Computed values

According to PET-OMat-S (machine-learned potential), rhombohedral Rh$_{4}$Pt (R-3m, no. 166) has a c$_{44}$ of 107.2 GPa, a Hill-averaged Poisson ratio of 0.287, a longitudinal wave speed c$_{L}$ in a polycrystal of 5.376 km s⁻¹, an aggregate shear-wave velocity V$_{S}$ of 2.940 km s⁻¹ and an elastic Debye temperature θ$_{D}$ of 401.5 K.
At the PET-OMat-S (machine-learned potential) level, TiMnIrNi (P42/mmc) shows a c$_{44}$ of 106.0 GPa, a Hill-averaged Poisson ratio of 0.298, a longitudinal wave speed c$_{L}$ in a polycrystal of 4.975 km s⁻¹, an aggregate shear-wave velocity V$_{S}$ of 2.670 km s⁻¹ and an elastic Debye temperature θ$_{D}$ of 374.0 K.
At the MACE-MPA-0 (machine-learned potential) level, tetragonal Y$_{2}$NiAl$_{4}$Si$_{2}$ (I4/mmm, no. 139) shows a c$_{44}$ of 58.45 GPa, a Hill-averaged Poisson ratio of 0.234, a longitudinal wave speed c$_{L}$ in a polycrystal of 6.524 km s⁻¹, an aggregate shear-wave velocity V$_{S}$ of 3.844 km s⁻¹ and an elastic Debye temperature θ$_{D}$ of 482.6 K.
According to MACE-MPA-0 (machine-learned potential), Ti6IrGa2 (P-62m) has a c$_{44}$ of 65.78 GPa, a Hill-averaged Poisson ratio of 0.353, a longitudinal wave speed c$_{L}$ in a polycrystal of 5.164 km s⁻¹, an aggregate shear-wave velocity V$_{S}$ of 2.460 km s⁻¹ and an elastic Debye temperature θ$_{D}$ of 323.5 K.
At the PET-MAD-S 1.6 (machine-learned potential) level, tetragonal Ba$_{2}$Au$_{3}$Al$_{4}$As (P-4m2, no. 115) shows a c$_{44}$ of 35.77 GPa, a Hill-averaged Poisson ratio of 0.299, a longitudinal wave speed c$_{L}$ in a polycrystal of 3.802 km s⁻¹, an aggregate shear-wave velocity V$_{S}$ of 2.035 km s⁻¹ and an elastic Debye temperature θ$_{D}$ of 239.1 K.
At the hybrid DFT (HSE06) level, tetragonal Nb$_{2}$VMo (P4/mmm, no. 123) shows a c$_{44}$ of -27.93 GPa.
At the SevenNet-l3i5 (machine-learned potential) level, tetragonal Co$_{3}$Cu$_{5}$ (P4mm, no. 99) shows a c$_{44}$ of 88.63 GPa and a Hill-averaged Poisson ratio of 0.367.
According to MACE-MPA-0 (machine-learned potential), In4AlP3Sb2 (I-4m2) has a c$_{44}$ of 33.45 GPa, a Hill-averaged Poisson ratio of 0.313, an empirically estimated Vickers hardness of 3.766 GPa, a longitudinal wave speed c$_{L}$ in a polycrystal of 4.406 km s⁻¹, an aggregate shear-wave velocity V$_{S}$ of 2.299 km s⁻¹ and an elastic Debye temperature θ$_{D}$ of 249.4 K.
At the MACE-MPA-0 (machine-learned potential) level, trigonal Ti$_{3}$Co$_{2}$Cu (P-3m1, no. 164) shows a c$_{44}$ of 29.89 GPa, a Hill-averaged Poisson ratio of 0.394, a longitudinal wave speed c$_{L}$ in a polycrystal of 5.436 km s⁻¹, an aggregate shear-wave velocity V$_{S}$ of 2.275 km s⁻¹ and an elastic Debye temperature θ$_{D}$ of 321.0 K.
At the PET-OMAD-S (machine-learned potential) level, rhombohedral AlGa$_{4}$NP$_{4}$ (R3m, no. 160) shows a c$_{44}$ of 41.51 GPa, a Hill-averaged Poisson ratio of 0.285, an empirically estimated Vickers hardness of 6.864 GPa, a longitudinal wave speed c$_{L}$ in a polycrystal of 6.090 km s⁻¹, an aggregate shear-wave velocity V$_{S}$ of 3.337 km s⁻¹ and an elastic Debye temperature θ$_{D}$ of 422.3 K.
At the PET-OMat-S (machine-learned potential) level, TaPd2Cu (I4/mmm) shows a c$_{44}$ of 104.4 GPa and a Hill-averaged Poisson ratio of 0.341.
At the DFT (LDA) level, cubic IrRhZnGa (F-43m, no. 216) shows a c$_{44}$ of 136.0 GPa, a Hill-averaged Poisson ratio of 0.305, a longitudinal wave speed c$_{L}$ in a polycrystal of 5.415 km s⁻¹, an aggregate shear-wave velocity V$_{S}$ of 2.866 km s⁻¹ and an elastic Debye temperature θ$_{D}$ of 404.7 K.
According to MACE-MPA-0 (machine-learned potential), Cd3Hg2ZnSe6 (P3m1) has a c$_{44}$ of 11.65 GPa, a Hill-averaged Poisson ratio of 0.351, a longitudinal wave speed c$_{L}$ in a polycrystal of 3.135 km s⁻¹, an aggregate shear-wave velocity V$_{S}$ of 1.502 km s⁻¹ and an elastic Debye temperature θ$_{D}$ of 162.9 K.
At the PET-OMat-S (machine-learned potential) level, hexagonal Nb$_{4}$SiC$_{2}$P (P-6m2, no. 187) shows a c$_{44}$ of 162.7 GPa, a Hill-averaged Poisson ratio of 0.259, a longitudinal wave speed c$_{L}$ in a polycrystal of 7.185 km s⁻¹, an aggregate shear-wave velocity V$_{S}$ of 4.100 km s⁻¹ and an elastic Debye temperature θ$_{D}$ of 562.9 K.
At the MEAM (force field) level, Co4Pd (I4/mmm) shows a c$_{44}$ of 120.2 GPa, a Hill-averaged Poisson ratio of 0.295, a longitudinal wave speed c$_{L}$ in a polycrystal of 6.134 km s⁻¹, an aggregate shear-wave velocity V$_{S}$ of 3.308 km s⁻¹ and an elastic Debye temperature θ$_{D}$ of 482.2 K.
At the SevenNet-0 (machine-learned potential) level, tetragonal Fe$_{7}$Pt (P4/mmm, no. 123) shows a c$_{44}$ of 81.49 GPa, a Hill-averaged Poisson ratio of 0.414, a longitudinal wave speed c$_{L}$ in a polycrystal of 5.155 km s⁻¹, an aggregate shear-wave velocity V$_{S}$ of 1.978 km s⁻¹ and an elastic Debye temperature θ$_{D}$ of 288.9 K.